optB88-vdW run on PdPtTe2 [R3m], Te-site Bi (next to 3 Pd), 1 out of 14 (remark: doubtful: it includes the strain energy of another functional's geometry) finished: energy of substitution = 0.27 eV
r²SCAN run on InGaAl2N4 [P-42m], Zn substituting for Al, 1 in 8 finished: energy of substitution = 4.42 eV
PBE+D3(BJ) run on YGaSe3 [P3m1], neutral vacant Se site (next to 3 Ga), 35-atom supercell, referenced to the pure elements finished: defect formation energy = 3.00 eV
SevenNet-l3i5 (machine-learned potential) run on In5GaPSb2As3 [Cm] finished: mean atomic volume = 30.1 Å^3/atom
GGA-PBE run on anti-rutile Ti2N, (001) slab, 9.1 Å thick layer finished: average DOS within approximately ±0.2 eV of the Fermi level = 0.911 states/eV per atom
GGA-PBE run on PbSiGe2 [R3m] finished: mean atomic volume = 27.3 Å^3/atom
GGA-PBEsol run on B2 YRh [Pm-3m], Ir substituting for Rh, 6.25% Ir finished: cell parameter a = 3.382 Å, average distance from the dopant site to its 8 nearest neighbors = 2.923 Å, relative change in volume per atom = -0.027 %
SevenNet-0+D3(BJ) (machine-learned potential) run on AlBNP [P3m1], Al-site Ga, 1 out of 9 finished: energy of substitution = 1.44 eV
HSE06@PBE run on CsGaS2-mC16 [C2/c], (001) surface, 11.0 Å film finished: electron affinity (EA) = 2.32 eV
GGA-PBE run on MgIn3 [I4/mmm], (100) slab, 6.9 Å thick layer finished: calculated Eg = 0.00 eV
GGA-PBEsol run on ordered ZnSe0.6Te0.4 [Imm2] finished: calculated minimum direct band gap = 0.775 eV
GGA-PBE run on HfV2H4 [I41/a] finished: mean atomic volume = 8.3 Å^3/atom
GGA-PBE run on wurtzite GaSb [P63mc], (10-10) slab, 3.8 Å thick layer finished: VBM depth below vacuum = 4.95 eV; vs observed: GaSb (F-43m): ionisation energy 4.76 eV
PBE+D3(BJ) run on wurtzite GaAs [P63mc], (10-10) slab, 13.8 Å thick layer finished: electron affinity (EA) = 3.79 eV; vs observed: GaAs (F-43m): electron affinity 4.07 eV (p-type)
GGA-PBEsol run on hexagonal InGaO3, neutral vacant Ga site, supercell size: 30 atoms finished: net magnetic moment of the simulation cell (spin only) = 2.999 μB, largest atomic spin magnetic moment = 0.423 μB
DFT-LDA run on AlTaO4 [C2/m], (110) surface, 3.6 Å film finished: calculated minimum direct band gap = 4.104 eV
r²SCAN run on HfSnO4 [Cmmm], (100) slab, 6.7 Å thick layer finished: calculated minimum direct band gap = 2.391 eV
GGA-PBE run on ordered In0.5Al0.5P0.5Sb0.125As0.375 [R3m] finished: bulk modulus B0 = 60 GPa
PET-OMat-S+D3(BJ) (machine-learned potential) run on Cs5Sr2BiSb2 [I4mm] finished: polycrystalline shear modulus in the Voigt-Reuss-Hill approximation = 8.33 GPa, E_Hill = 21.19 GPa, highest zone-center phonon frequency of the computed cell = 118.2 cm-1, mixing energy relative to Cs5Sr2Sb3 and Cs5Sr2Bi3 in the I4/mmm structure = 5.564 meV per atom, ν_VRH = 0.272, speed of sound (longitudinal, polycrystalline) = 2.454 km s⁻¹
PET-OMAD-S (machine-learned potential) run on PtNiGe2 [Pmn21], (100) slab, 3.6 Å thick layer finished: surface energy = 1.22 J/m^2
PET-MAD-S 1.6 (machine-learned potential) run on ordered Zr0.5Ti0.5Ge0.5Si1.5 [C2], (100) slab, 6.5 Å thick layer finished: surface energy = 1.58 J/m^2
GGA-PBEsol run on ordered Al0.5In0.5N [R3m], neutral antisite Al on the In sublattice, supercell size: 28 atoms finished: mean outward NN displacement Δr around the defect = -0.203 Å, largest displacement magnitude among host-lattice atoms = 0.224 Å
GGA-PBEsol run on Ge2SnN4 [Pm] finished: formation enthalpy = -0.01 eV per atom
PBE+D3(BJ) run on ScSbSeTe2 [R3m] finished: cell parameter a = 4.056 Å, c-axis length = 29.20 Å, mass density = 5.997 g/cm3, average nearest-neighbour interatomic distance = 2.861 Å, average interlayer spacing = 9.735 Å
GGA-PBEsol run on Mn2CoNi [P4/mmm], (110) slab, 4.0 Å thick layer finished: surface energy = 2.43 J/m^2
GGA-PBEsol run on CdAl2S2O2 [Imma] (remark: doubtful: the cell and its end members may not have kept one structure) finished: mixing energy relative to CdAl2O4 and CdAl2S4 in the Fd-3m structure = 189.3 meV per atom
r²SCAN run on ordered Cd0.5Mg0.375Zn0.125Te [I-4m2] finished: harmonic average of the effective mass of holes over crystal directions = 0.302 m₀
GGA-PBEsol run on BaSrZrTiO6 [F-43m] finished: formation enthalpy = -3.31 eV per atom
GGA-PBEsol run on rhombohedral LaAlO3 [R-3c] finished: static dielectric constant κ = 26.7; vs observed: static permittivity 23.7 (rhombohedral, polycrystal, orientational average, capacitance)
MACE-MPA-0 (machine-learned potential) run on InAl2Sb3 [P3m1], neutral vacant Al site (site 2 of 2), 24-atom supercell, referenced to the pure elements finished: defect formation energy = 1.48 eV
r2SCAN+D3(BJ) run on WSeTe [P-3m1], sheet, 2 layers finished: calculated Eg = 1.00 eV
vdW-DF2 run on Y2GeSiO7 [Cm], O-site N (site 1 of 5), 1 out of 21 finished: net magnetic moment of the simulation cell (spin only) = 1 μB, largest atomic spin magnetic moment = 0.750 μB